| Formula | Symmetry | System | Theory | Remark | Result |
|---|---|---|---|---|---|
| monoclinic N1 Ru1 W1 | P2/m, no. 10 | - | rVV10 | - | D(E) averaged from about 0.2 eV below to about 0.2 eV above E_F 0.519 states/eV per atom |
| Cd6ZnS2Se5 | R3m | - | Stillinger-Weber (force field) | without LO-TO splitting | ω_max(Γ) 363 1/cm |
| orthorhombic PtSi | Pnma, no. 62 | -2% uniaxial strain parallel to [001] | DFT (r2SCAN) | - | lowest optical phonon frequency at Γ (imaginary shown as negative) -34.69 1/cm |
| orthorhombic Al2 Co1 | Cmcm, no. 63 | - | PBEsol+DMFT | - | calculated electronic band gap 0.00 eV |